{"compound": "interstitial H in amorphous InGaZnO4 of low density (5.24 g/cm³)", "system": "charge -1, with H bonded to Zn at 1.73 Å, Zn at 1.78 Å, and 2.88 Å from the nearest O", "method": "r2SCAN", "remark": "a learned potential made the glass; this method's wavenumbers just missed their lab check", "ω_max of H (harmonic) [1/cm]": 1342, "Bader charge of H [e]": -0.45}